Calculated properties

## Pt(111) with 0.9 Cl/nm² on the terrace, etch step *PtCl + *Cl → PtCl2(g) (the Pt is an adatom, and takes Cl from the terrace), 1.07 nm² cell
r²SCAN+rVV10 results
remark: not checked against measurements; its electronic state is in doubt; the saddle may be that of another motion
reaction barrier: 0.29 eV
reverse barrier height referenced to the adsorbed products: 0.11 eV

## NF3 on wurtzite-type ZnO(10-10) bearing 3.0 singly coordinated OH, 3.0 bridging OH and 3.0 molecular H2O per nm², coverage 0.75 per nm², intact
r²SCAN+rVV10 results
remark: at best metastable, as a reacted form is lower in r2SCAN+rVV10
shortest nonbonded N···Zn distance between adsorbate N and surface Zn: 3.17 Å
largest Δr(F–N) upon adsorption: -0.009 Å

## reconstructed, F-bearing fluorinated monoclinic ZrO2(-111) surface with 0.8 HF adsorbed per nm², reaction HF(g) → HF(surface, split or whole), 1.33 nm² cell
r²SCAN+rVV10 results
remark: not checked against measurements; a rebuilt layer, which a real surface needn't reach
coverage-averaged reaction energy, 0 → this coverage: -1.19 eV

## loss of one H atom from adsorbed CH3CNHCH2 to the Ru(0001) surface, leaving CH3CNHCH* and H*
harmonic transition-state theory on optB88-vdW//rev-vdW-DF2 results
remark: the same calculation in rev-vdW-DF2 missed its lab check on barriers
log10 of the rate constant of the forward reaction in s⁻¹ at 200 °C: 10.7
log10 of the rate constant of the forward reaction in s⁻¹ at 300 °C: 11.3
log10 of the rate constant of the forward reaction in s⁻¹ at 400 °C: 11.7
log10 of the reverse rate constant in s⁻¹ at 300 °C, per site at unit coverages: 7.6